{"formula": "atomic Cl adsorbed on Si-terminated CoSi2(111) precovered with 2.0 Co(Cp) per nm²", "case": "A = 1.49 nm²", "xc": "rev-vdW-DF2", "shortest adsorbate-to-substrate Cl–Si bond distance [Å]": 2.21}
{"formula": "MoOCl3* on Si-terminated tetragonal MoSi2(112) with O* preadsorbed at 12.1 nm⁻²", "case": "A = 1.24 nm²", "xc": "rev-vdW-DF2", "remark": "the surface itself rearranges; it may split as it lands; the layer has a lower arrangement that the search missed; may include a further rebuilding of the surface", "shortest adsorbate-to-substrate Cl–Si bond distance [Å]": 2.51, "r_max(Mo–Cl), adsorbate-internal bonds [Å]": 2.35, "Mo–O bond length in the adsorbate [Å]": 1.67}